Calculated properties

1. LuRu3B2 (#191), (0001) plane strained biaxially by -1.5%: rSCAN DOS near E_F (about ±0.2 eV) 0.585 states/eV per atom
2. Si2SeCTe5 (#156), at a pressure of 2 GPa: LDA (VWN) (remark: doubtful) DOS near E_F (about ±0.2 eV) 0.164 states/eV per atom
3. Au4CoIn2Sn (#25): LDA DOS near E_F (about ±0.2 eV) 0.838 states/eV per atom, spin polarization near E_F -60.62 %, maximum atom-resolved spin moment 1.674 Bohr magnetons
4. Hf2WSiC4 (#156), at a pressure of 6 GPa: rSCAN DOS near E_F (about ±0.2 eV) 0.365 states/eV per atom
5. Ni3In4 (#139): GGA-PBEsol DOS near E_F (about ±0.2 eV) 0.512 states/eV per atom
6. B11 TiCu: GGA-PBEsol DOS near E_F (about ±0.2 eV) 0.598 states/eV per atom, mean Fermi velocity ⟨v_F⟩ 3.828 10⁵ m/s, temperature of fusion (T_fus) 1224 K; vs lab value: melting point 984 °C (δ, CuTi type, congruent)
7. In2Al2N3Sb (#156), (0001) plane strained biaxially by -3%: optB88-vdW DOS near E_F (about ±0.2 eV) 0.124 states/eV per atom
8. AuGa2 (P4/mmm): r²SCAN DOS near E_F (about ±0.2 eV) 0.322 states/eV per atom